Computed values

## CeCu4Al in Cmmm, (131) surface
PBEsol results
specific surface energy: 1.56 J/m²

## ZnGa8V7O24 in P-3m1
r²SCAN+U results
shear modulus: 76 GPa
tensile modulus: 204 GPa

## Ag2CdGeTeSe3 in Cm
r²SCAN+rVV10 results
formation energy: -0.29 eV per atom

## LuTi15O32 in P-4m2
r²SCANh results
formation energy: -3.31 eV per atom

## ordered BeTe0.75Se0.25 in I-42m, (1 1 0) face
r²SCAN+rVV10 results
specific surface energy: 0.60 J/m²

## Cu4ZrTe4 in I-42m, (105) surface
r2SCAN results
specific surface energy: 0.48 J/m²

## Sr2CuAl7 in P4mm
r2SCAN results
magnetic moment per atom: 0.00 Bohr magnetons per atom

## CaCuO2 in P4/mmm
r²SCAN+U results
volume: 11.7 A^3/atom

## Zn3O(SO4)2 in Cmcm, (0 0 1) face
r2SCAN results
remark: from the mean of two faces 0.8 eV apart; about 1.7 eV more on a face of like energy
semilocal EA: 3.04 eV
ionization energy (IE) calculated with a semilocal XC functional: 7.20 eV

## Ni3AuSi6 in R-3m
r2SCAN results
average vacancy-set energy: 1.15 eV

## ScNbRu2 in Fm-3m, (1 1 0) face
r2SCAN results
specific surface energy: 2.45 J/m²

## In5Te in Cm
r2SCAN results
magnetic moment per atom: 0.00 Bohr magnetons per atom